r2SCAN run on interstitial F in the coincidence interface of θ-CuAl₂(001), terminated by Al, with WC-type TaN(0001), terminated by N, one solute per 1.08 nm² of interface, lattice-matched at 3:15 surface cells with a 15° twist, mismatch strain of 0.1% and -3.7% taken up by TaN (remark: not checked against measurements; an idealized interface, with no sites tried inside the TaN; it's nearly two separate defects in one place; the fracture surfaces are metastable; the host has moments that may be an artifact; the conductor would break within itself first) finished: free-surface segregation energy from an interstitial site in bulk CuAl2 (negative if bound) (solute on the TaN fracture surface) = -2.36 eV